First-principles data

hydroxylated monoclinic ($\bar{1}$11) HfO$_{2}$ with surface densities of 2.3 × 10¹⁴ cm⁻² terminal OH, 2.3 × 10¹⁴ cm⁻² bridging OH and 2.3 × 10¹⁴ cm⁻² H$_{2}$O, O atom (bonded to H and C; donating an H bond to O) of intact adsorbed HCOOH, coverage = 0.76/nm2 by r2SCAN on r2SCAN+rVV10 geometries (remark: at best metastable, as a reacted form is lower) → Bader charge on O in the ground state -1.23 e, q$_{Bader}$(O) with the core hole (hole charge included) -0.70 e, gain in QTAIM electron population of the adsorbate due to the core hole (exaggerates the charge transfer) 0.22